compound; case; functional; remark; stable charge state at the Si VBM [e]; equilibrium defect charge for the Fermi level at EC of Si [e]
Si vacancy containing 3 H atoms close to the interface between HfO2 and the underlying Si(001); 3.1 Å into the Si from interface 1, the upper (001) face of Si against HfO2; HISS; "one site in one model; shallow levels aren't counted"; 1; -1
dangling Si bond with mixed Si2O back-bonding and added S, near the interface of HfO2/SiO2 on Si(001); 0.6 Å into the Si from interface 1, the upper (001) face of Si against SiO2; TASK; "one site in one model; shallow levels aren't counted; a lower structure may be missing; the passivant also bonds to other atoms; its rebonding leaves an atom further out short of a bond"; 0.00; -1
B on Si's site near the interface of SiO2 on Si(001) (model 3); 1.8 Å into the Si from interface 1; HISS; "one site in one model; shallow levels aren't counted; includes a wider rearrangement of the stack"; 1; -1
near-interface N vacancy complexed with 2 H atoms at Si3N4/Si(001); 0.3 Å into the amorphous Si3N4 from interface 1; HISS; "one site in one model; shallow levels aren't counted"; 1; -1